## polar o-phase of HfO2 (Pca2₁), +2% biaxial strain relative to the polar phase's (011) plane, lowest-energy orientation for this phase
GGA-PBEsol results
remark: not checked against measurements
energy relative to the polar orthorhombic Pca2_1 film: 0.0 meV per formula unit

## polar orthorhombic (Pca21) ZrO2 with Sc on 6.25% of the cation sites and compensating vacancies on 1.56% of the O sites, clamped to the polar phase's (111) plane at +2% biaxial strain, in its own lowest orientation, one quasi-random Zr30Sc2O63 cell
GGA-PBEsol results
remark: not checked against measurements
energy relative to the polar orthorhombic Pca2_1 film: 0.0 meV per formula unit